Calculated properties

N substituting for O adjacent to Sc substituting for Zr in monoclinic zirconia (space group P21/c, #14) (charge +1, spin 1/2, on the O site with 3 Zr at a mean 2.09 Å, about C1 symmetry, nucleus: Zr with 7 O at 2.04 to 2.29 Å, 3.11 Å from the atom with the most spin) was studied in HSE06 (remark: the isotropic part is numerically unsure by about 3 MHz; the isotropic part lacks core polarization), where its isotropic hyperfine parameter a for zirconium-91 equals -18.2 MHz.